DFT results

Formula & Symmetry & Case & Theory & Remark & Result & experimental value \\
\hline
rhombohedral MoRh & #166 & +2% biaxial strain in the (0001) plane, other dimensions held & PET-OMAD-S (machine-learned potential) & - & minimum optical phonon frequency ω_min at the Γ point (imaginary modes negative) 109.3 1/cm & - \\
trigonal Cs2PdC2 & #164 & - & DFT (PBEsol) & - & minimum optical phonon frequency ω_min at the Γ point (imaginary modes negative) 26.12 1/cm; mean electronic dielectric constant ε_∞ 5.462; static refractive index n(0) averaged over directions 2.337 & - \\
orthorhombic TiSi & #65 & - & DFT (PBE) & - & minimum optical phonon frequency ω_min at the Γ point (imaginary modes negative) 132.0 1/cm & - \\
monoclinic In2GaSe3 & #12 & - & PET-OMat-S+D3(BJ) (machine-learned potential) & - & minimum optical phonon frequency ω_min at the Γ point (imaginary modes negative) 32.45 1/cm & - \\
CdCl2 & R-3m & +3% shear strain between [1-100] and [0001] & rev-vdW-DF2 & - & minimum optical phonon frequency ω_min at the Γ point (imaginary modes negative) 124.8 1/cm & - \\
orthorhombic ordered Na0.5Li0.5C & #44 & +1% biaxial strain in the (010) plane & PET-OMAD-S (machine-learned potential) & - & minimum optical phonon frequency ω_min at the Γ point (imaginary modes negative) 150.0 1/cm & - \\
ScAl2N3 & Immm & - & DFT (PBEsol) & - & minimum optical phonon frequency ω_min at the Γ point (imaginary modes negative) 237.3 1/cm; mean electronic dielectric constant ε_∞ 7.054; static refractive index n(0) averaged over directions 2.656 & - \\
orthorhombic RuNbO4 & #65 & - & MACE-MPA-0 (machine-learned potential) & - & minimum optical phonon frequency ω_min at the Γ point (imaginary modes negative) -99.71 1/cm & - \\
tetragonal ordered HgS0.5Se0.5 & #115 & -0.5% uniaxial strain along [001] & DFT (PBE) & - & minimum optical phonon frequency ω_min at the Γ point (imaginary modes negative) 12.90 1/cm & - \\
trigonal TiO2 & #154 & - & Buckingham (force field) & - & minimum optical phonon frequency ω_min at the Γ point (imaginary modes negative) 55.50 1/cm & - \\
TiNbSi2 & Immm & -3.6% uniaxial strain along [010], other dimensions held & DFT (PBEsol) & - & minimum optical phonon frequency ω_min at the Γ point (imaginary modes negative) 105.0 1/cm & - \\
anti-NiAs-type NbN & - & - & r2SCAN meta-GGA & - & minimum optical phonon frequency ω_min at the Γ point (imaginary modes negative) 176.7 1/cm & - \\
TaSnS4 & - & 2D sheet, on the lattice of TaSnSe4 & DFT (PBE) & - & minimum optical phonon frequency ω_min at the Γ point (imaginary modes negative) -98.97 1/cm & - \\
hexagonal GeC & #194 & at 0.5 GPa & GFN1-xTB (tight binding) & doubtful: it relaxed to a cell whose proportions differ from the given one's by over 8% & minimum optical phonon frequency ω_min at the Γ point (imaginary modes negative) 23.08 1/cm & - \\
rhombohedral FeVN2 & #166 & - & MACE-MPA-0 (machine-learned potential) & doubtful: it relaxed to a cell whose proportions differ from the given one's by over 8% & minimum optical phonon frequency ω_min at the Γ point (imaginary modes negative) -120.5 1/cm & - \\
trigonal Gd2O3 & #164 & on the lattice of La2O3 & MACE-MPA-0 (machine-learned potential) & - & minimum optical phonon frequency ω_min at the Γ point (imaginary modes negative) -58.60 1/cm & - \\
tetragonal Mg2CdPCl3 & #123 & - & PET-OMAD-S (machine-learned potential) & - & minimum optical phonon frequency ω_min at the Γ point (imaginary modes negative) 48.54 1/cm & - \\
orthorhombic BaPbZrHfO6 & #47 & - & MACE-MPA-0 (machine-learned potential) & - & minimum optical phonon frequency ω_min at the Γ point (imaginary modes negative) -101.5 1/cm & - \\
Ti2VWSi8 & C222 & - & PET-MAD-S 1.6 (machine-learned potential) & - & minimum optical phonon frequency ω_min at the Γ point (imaginary modes negative) 158.7 1/cm & - \\
cubic TiSiO4 & #216 & +0.75% biaxial strain in the (001) plane & DFT (PBE) & - & minimum optical phonon frequency ω_min at the Γ point (imaginary modes negative) 37.90 1/cm; mean electronic dielectric constant ε_∞ 2.603; static refractive index n(0) averaged over directions 1.613; birefringence (n_e − n_o) -0.011 & - \\
rhombohedral Ti5C2N3 & #166 & - & GFN1-xTB (tight binding) & - & minimum optical phonon frequency ω_min at the Γ point (imaginary modes negative) 97.22 1/cm & - \\
rhombohedral NaCuTaNbO6 & #146 & - & SevenNet-l3i5 (machine-learned potential) & - & minimum optical phonon frequency ω_min at the Γ point (imaginary modes negative) 66.90 1/cm & - \\
orthorhombic NiCuZn2 & #47 & +2.4% biaxial strain in the (010) plane & vdW-DF-cx & - & minimum optical phonon frequency ω_min at the Γ point (imaginary modes negative) 160.2 1/cm & - \\
In2S3 & R-3c & +2.4% biaxial strain in the (0001) plane & DFT (PBE) & - & minimum optical phonon frequency ω_min at the Γ point (imaginary modes negative) 59.41 1/cm & - \\
monoclinic LuScAl2O6 & #14 & - & MACE-MPA-0 (machine-learned potential) & - & minimum optical phonon frequency ω_min at the Γ point (imaginary modes negative) -117.5 1/cm & - \\
wurtzite InN & #186 & - & PET-OMat-S (machine-learned potential) & - & minimum optical phonon frequency ω_min at the Γ point (imaginary modes negative) 87.73 1/cm & - \\
V2SiN2S2 & P-6m2 & - & MACE-MPA-0 (machine-learned potential) & - & minimum optical phonon frequency ω_min at the Γ point (imaginary modes negative) 93.40 1/cm & - \\
monoclinic ordered InSe0.25S0.75 & #6 & - & PBE+D3(BJ) & - & minimum optical phonon frequency ω_min at the Γ point (imaginary modes negative) 40.07 1/cm & - \\
rhombohedral BiAsSTe2 & #160 & - & r²SCAN+rVV10 & - & minimum optical phonon frequency ω_min at the Γ point (imaginary modes negative) 31.51 1/cm & - \\
B2PN & - & 2D sheet, -1.5% biaxial strain in its plane & r2SCAN meta-GGA & - & minimum optical phonon frequency ω_min at the Γ point (imaginary modes negative) 24.52 1/cm & - \\
anatase-type ZrO2 & - & - & RPBE & - & minimum optical phonon frequency ω_min at the Γ point (imaginary modes negative) 130.9 1/cm; mean electronic dielectric constant ε_∞ 4.419; static refractive index n(0) averaged over directions 2.102; birefringence (n_e − n_o) -0.048 & ZrO2 (baddeleyite, P21/c): size of the birefringence = 0.07 (single crystal, at 589 nm); ZrO2 (phase not stated): electronic permittivity = 4.8 (from refractive index squared), refractive index = 2.05 (at 525 nm, approximate, for 500-550 nm) \\
rhombohedral MgGeN2 & #166 & +2% biaxial strain in the (0001) plane & DFT (PBEsol) & - & minimum optical phonon frequency ω_min at the Γ point (imaginary modes negative) 200.1 1/cm; mean electronic dielectric constant ε_∞ 6.632; static refractive index n(0) averaged over directions 2.575; birefringence (n_e − n_o) -0.247 & - \\